According to r²SCAN, L21 MnCo2As has a shear modulus μ of 80 GPa and an elastic modulus of 212 GPa.